First-principles data

Compound  Space group  Case  Functional  Remark  Result
tetragonal InAsS4  I-4, no. 82  missing S atom, in the growth regime where the defect forms most readily  r²SCAN+rVV10 with HSE06 band edges  -  formation energy at the VBM for charge state +2 -0.25 eV; formation energy at the VBM for charge state +1 0.39 eV; formation energy at the VBM for charge state 0 1.03 eV; formation energy at the VBM for charge state -1 3.16 eV; formation energy at the VBM for charge state -2 5.68 eV
triclinic C2H7GdO8S  P-1, no. 2  -  r²SCAN+rVV10  -  monolayer EA 2.21 eV; net moment μ_net of the free-standing layer 7 μB per formula unit; monolayer thickness t (top to bottom atomic plane) 7.40 angstrom; bulk interlayer spacing 7.89 angstrom; distance of closest approach between atoms of different layers 1.72 angstrom
Sr2Cu2O5  Pbam  (010) surface, ending in half a plane of O over O and Cu  r2SCAN  -  change in distance of the outermost O atoms from the slab midplane on relaxation -0.23 angstrom
Ti2Ru3As2  R3m  S on As's site, site 3a at 0 0 0.74  r²SCAN with HSE06 band edges  -  (-1/+1) transition level above the valence band 0.68 eV; (-1/+1) transition level below the conduction band 0.21 eV
kotulskite (PdTe)  P63/mmc  dilute Si solute  r2SCAN  it replaces Te; with a chemical potential of -0.25 eV for the replaced atom  heat of solution with respect to the pure elemental solute -0.32 eV
tetragonal SrRu2SiP  I4mm, no. 107  (001) facet, terminated by a half-occupied layer of Sr, with P beneath  r2SCAN  -  WF 1.24 eV
Li2ZnSiO4  P21/c  (010) surface, ending in LiZnO2 over SiO  r2SCAN  -  E_SS − E_V (filled surface states) 0.39 eV; mean in-plane tensile surface stress -1.2 N/m
ordered zinc-blende InGaAs2  -  As-vacancy-assisted migration of As-site S, doubly positive  HSE06  The search reached its limit of time before it had tried every likely hop, so a lower path is likelier than usual; The guest and the vacancy have formal charges of one sign, so they may repel, and be kept together only by the definition; this method missed its lab check  ΔE_m ([0 1 0] direction) 2.32 eV
γ-Sn3N4  -  N interstitial  r²SCAN with HSE06 band edges  further charges may be stable  zero-phonon line energy E_ZPL for capture of an electron by the defect with charge +3 0.86 eV; reorganization energy for electron capture by the q = +3 defect 1.13 eV
monoclinic C14H9CuNO5  P21, no. 4  (100) facet, terminated by H (out of C3H3), with H (out of CH), 2 C (out of C3H2), H, CH2 (out of C3H2), N, C, C (out of CH), C3H2 (out of C3H3) and C beneath  r²SCAN+rVV10  -  site-projected magnetic moment of the outermost Cu atoms 0.69 μ_B
tetragonal SrAgSF  P4/nmm, no. 129  (101) facet, Sr-terminated, with AgF beneath  r2SCAN  -  surface energy σ 0.75 J/m^2
Sr3InRhO6  R-3c  interstitial H  r²SCAN with HSE06 band edges  -  (-1/+1) transition level above the valence band 2.25 eV; (-1/+1) transition level below the conduction band 1.06 eV
Y4Ti3GeO14  R-3m  N on O's site, site 18h at 0.14 0.86 0.69  HSE06  -  (+2/+3) triple donor level above the valence band 1.89 eV; (+2/+3) triple donor level below the conduction band 2.60 eV
tetragonal Sr2CoGe2O7  P-421m, no. 113  (100) facet, terminated by a half-occupied layer of CoO, with O beneath, from the bulk band edges  r²SCAN+U  -  electron affinity 2.50 eV
chalcopyrite ZnGeAs2  I-42d  Ge on Zn's site  r²SCAN with HSE06 band edges  -  ZPL for capture of a valence-band hole (initial charge state +1) 0.74 eV; lattice relaxation energy for hole capture by the +1 charge state 0.18 eV; average vibrational quantum for hole capture by a center of charge +1 23 meV; S (Huang–Rhys, lower bound) for h⁺ capture at q = +1 8.0; classical hole capture barrier (q = +1) 0.42 eV; peak emission energy E_em for hole capture at charge +1 (if radiative) 0.56 eV
orthorhombic inverse perovskite Sr3SiO  -  O-on-Si antisite  r²SCAN+rVV10 with HSE06 band edges  further charges may be stable  (0/+1) donor level above the valence band 0.38 eV; (0/+1) donor level below the conduction band 0.32 eV
monoclinic KTaOBr4  C2, no. 5  -  r²SCAN+rVV10  -  shortest Ta–O bond length 1.83 angstrom; shortest Ta–Br bond length 2.54 angstrom; shortest K–Br bond length 3.29 angstrom
BaCa2V2O8  R-3  (01-15) surface, ending in O over O and O, from the bulk band edges  r2SCAN  -  E_vac − E_VBM 7.48 eV
monoclinic Zr3Sn2Se8  C2/m, no. 12  missing Sn atom, in the growth regime where the defect forms most readily  r²SCAN+rVV10 with HSE06 band edges  further charges may be stable  formation energy at the VBM for charge state +2 1.93 eV; formation energy at the VBM for charge state 0 1.05 eV; formation energy at the VBM for charge state -2 1.16 eV
orthorhombic Ca4MgSi2N6  Fddd, no. 70  P-for-Si substitution  r²SCAN with HSE06 band edges  further charges may be stable  (-1/+1) transition level above the valence band 2.97 eV; (-1/+1) transition level below the conduction band 0.68 eV
hexagonal W7MoSe16  P-6m2, no. 187  missing W atom, 1a site at x = 0, y = 0, z = 0, growth conditions giving the lowest defect formation energy  r²SCAN+rVV10 with HSE06 band edges  -  defect formation energy E^f for a mid-gap Fermi level 3.23 eV
HfTeS4  P2/m  -  r²SCAN+rVV10  -  exfoliation energy 17.0 meV Å⁻²; E_exf per atom 69 meV atom⁻¹; IE (monolayer) 6.15 eV
Ta0.75Nb2.25B2  P4/mbm, no. 127  chemically disordered alloy  r2SCAN  -  alloy mixing energy E_mix -0.1 meV atom⁻¹; interaction parameter of mixing Ω_mix -0.001 eV per shared site; theoretical density 9.61 g/cc; relative volume deviation from Vegard's law 0.0 %
tetragonal Ti2ON  P4/mmm, no. 123  (100) facet, terminated by a half-occupied layer of TiO, with TiN beneath  r2SCAN  -  site-projected magnetic moment of the outermost Ti atoms 0.25 μ_B